m-ZrO2, N replacing O neighboring Ti replacing Zr, charge state +4, 3-fold coordinated O site, C1 symmetry by PBEsol at r2SCAN's lattice => mean distance from N to 2 O neighbours (for the defect's N) 1.360 Å